First-principles data

According to r2SCAN+rVV10, ThNa2Br4Cl2 in No. 136 has a calculated density of 3.89 g/cm3, a formation energy with respect to competing phases of 39 meV per atom and a cohesive energy (E_coh) of 3.94 eV per atom.

According to G0W0 with spin-orbit coupling, Li2TeO4 in C2/c has a calculated electronic band gap of 5.26 eV.

At the r2SCAN+rVV10 level, a (100)-oriented surface of zirconium(II) bromide in No. 2 shows an IP of 4.92 eV.

At the r2SCAN level, a dilute Cu solute in Hf2NbWC4 in P63/mmc shows a ΔH_sol(Cu) of 3.08 eV, an E_sol(Cu) at the solubility limit of 3.08 eV, a ΔV_rel(Cu) of 9.7 Å3 and a change in heat of solution ΔH_sol on going from the elemental reference to saturation of 0.00 eV.